Computed values

Mg3Zn2O5(010) surface (Immm, no. 71), 8.6 Å film / HSE06 hybrid DFT / ionization potential (IP) 6.08 eV
Bi3SbSe6, sheet / HSE06 hybrid DFT (remark: doubtful) / ionization potential (IP) 6.13 eV